Calculated properties

Ruddlesden-Popper Sr4Ti3O10 with 2 Ti replaced by Zr per 2 formula units, minimum-energy arrangement found, unstressed, space group P21/c, Ruddlesden-Popper parent axes a ≤ b; PBEsol on r2SCAN+rVV10 geometries (remark: not checked against measurements; the Ruddlesden-Popper cell can't hold tilts that may lower it); ⟨Z*aa⟩ of Zr 6.01 e; average Z*bb(Zr) 6.01 e; Born effective charge along c averaged over all Zr ions 6.10 e; ⟨Z*aa⟩ of O -2.93 e; average Z*bb(O) -2.93 e; Born effective charge along c averaged over all O ions -2.84 e